Calculated properties

Formula & Space group & Case & Theory & Remark & Result \\
\hline
InP & F$\bar{4}$3m & under uniaxial tension along [221], all other stress components relaxed & r2SCAN meta-GGA & - & volume change (at 1% tensile strain) 0.5 %; volume change (at 2.5% tensile strain) 1.2 %; volume change (at 5% tensile strain) 2.5 %; volume change (at 7.5% tensile strain) 3.6 %; volume change (at 10% tensile strain) 4.8 %; volume change (at 12.5% tensile strain) 5.8 % \\
TiN & Fm$\bar{3}$m & strained along the (100) plane normal, no lateral cell relaxation & r2SCAN meta-GGA & past the first instability in r2SCAN & volume change (at 9% tensile strain) 9.0 %; volume change (at 12% tensile strain) 12.0 %; volume change (at 15% tensile strain) 15.0 %; volume change (at 18% tensile strain) 18.0 %; volume change (at 21% tensile strain) 21.0 % \\
WSi2 & I4/mmm & C11b structure, in uniaxial strain normal to (110), lateral lattice held & r2SCAN meta-GGA & past the first instability in r2SCAN & volume change (at 12% tensile strain) 12.0 %; volume change (at 15% tensile strain) 15.0 %; volume change (at 18% tensile strain) 18.0 %; volume change (at 21% tensile strain) 21.0 %; volume change (at 24% tensile strain) 24.0 %; volume change (at 27% tensile strain) 27.0 % \\
AlN & P6$_{3}$mc & ordered substitutional alloy with Sc occupying 1/4 of the Al sites, wurtzite, charge-neutral Al$_{3}$ScN$_{4}$ cell, space group P3m1, Sc occupying entire (0001) planes, (10$\bar{1}$0)[$\bar{1}$2$\bar{1}$0] shear with all other stress components relaxed & r2SCAN meta-GGA & - & volume change (at 21% shear strain) -2.1 %; volume change (at 22.8% shear strain) -2.6 %; volume change (at 24.5% shear strain) -3.2 % \\
SiC & P6$_{3}$mc & 4H phase, isotropic tensile stress & r2SCAN meta-GGA & - & volume change (at 0.8% mean linear strain) 2.4 %; volume change (at 2% mean linear strain) 6.1 %; volume change (at 4% mean linear strain) 12.5 %; volume change (at 6% mean linear strain) 19.1 %; volume change (at 8% mean linear strain) 26.0 %; volume change (at 10% mean linear strain) 33.1 % \\
GaAs & F$\bar{4}$3m & isotropic in-plane tensile strain, (100) orientation, out-of-plane lattice spacing optimized & r2SCAN meta-GGA & - & volume change (at 0.8% biaxial strain) 0.9 %; volume change (at 2% biaxial strain) 2.2 %; volume change (at 4% biaxial strain) 4.4 %; volume change (at 6% biaxial strain) 6.4 %; volume change (at 8% biaxial strain) 8.1 %; volume change (at 10% biaxial strain) 9.8 % \\
AlAs & F$\bar{4}$3m & (111)[1$\bar{1}$0] shear loading, all other σ$_{ij}$ = 0 & r2SCAN meta-GGA & - & volume change (at 1.4% shear strain) 0.0 %; volume change (at 3.5% shear strain) 0.0 %; volume change (at 7% shear strain) -0.1 %; volume change (at 10.5% shear strain) -0.3 %; volume change (at 14% shear strain) -0.6 %; volume change (at 17.5% shear strain) -1.0 % \\
Ta & Im$\bar{3}$m & (110)[001] shear loading, all other σ$_{ij}$ = 0 & r2SCAN meta-GGA & - & volume change (at 1.4% shear strain) 0.0 %; volume change (at 3.5% shear strain) 0.0 %; volume change (at 7% shear strain) 0.1 %; volume change (at 10.5% shear strain) 0.3 %; volume change (at 14% shear strain) 0.6 % \\